DFT results

r²SCAN predicts that an O atom (bonded to 2 In and 1 Ga; to 2 In and 2 Ga without the defect; 3.27 Å from the defect) at an O vacancy (charge +2; the missing O was bonded to 1 Ga and 3 Zn; nearest metals Zn at 2.1 Å, Zn at 2.6 Å, Zn at 2.7 Å, Ga at 2.9 Å and In at 3.5 Å) in InGaZnO<sub>4</sub> (amorphous) (remark: such values missed their lab check; a learned potential made the glass) has a quadrupole coupling C_Q of ¹⁷O of 4.43 MHz and a field-gradient asymmetry η of 0.77.
LAK on r2SCAN geometries predicts that an O atom (bonded to 2 Ga and 1 Zn; 3.70 Å from the defect) at interstitial H (charge +1; as a hydroxyl; nearest metals Ga at 2.5 Å, Zn at 2.5 Å, In at 3.0 Å, Ga at 3.4 Å and In at 3.4 Å) in amorphous oxide with a metal composition of In:Ga:Zn = 1:4:1 (remark: such values missed their lab check; a learned potential made the glass) has a quadrupole coupling C_Q of ¹⁷O of 4.46 MHz.